r²SCAN run on CdLi2GeS4 in No. 31 finished: calculated maximum bandgap in the neighbourhood of the Fermi energy = 2.832 eV, calculated E_gap (HOMO-LUMO) = 2.832 eV; vs experiment: band gap = 3.15 eV
HSE06 run on NaAgC2 in P4/mmm, neutral Ag-on-Na antisite, 32-atom cell finished: calculated maximum bandgap in the neighbourhood of the Fermi energy = 1.724 eV, calculated E_gap (HOMO-LUMO) = 1.724 eV